Compound, Space group, Theory, net magnetization [μB/atom]
Cd3Se2S, "Cc, no. 9", r2SCAN+rVV10, 0.00
Ca4Fe14O25, "R32, no. 155", r2SCAN+U, 0.47